DFT results

Sn4Ge3 (space group C2/m) was studied in LAK, where its density of states within about 0.2 eV of the Fermi level equals 0.419 states/eV per atom.
Within RPBE, Pb2BiSbS6 (space group C2/m) (remark: doubtful) is found to have a density of states within about 0.2 eV of the Fermi level of 0.272 states/eV per atom.
C15 ZrCo2 (space group Fd-3m) was studied in r²SCAN, where its density of states within about 0.2 eV of the Fermi level equals 1.211 states/eV per atom.
Within LDA, Ni5Al3 (space group Cmmm) (remark: doubtful: the k-mesh, or the interpolation on it, may be too coarse) is found to have a density of states within about 0.2 eV of the Fermi level of 0.455 states/eV per atom.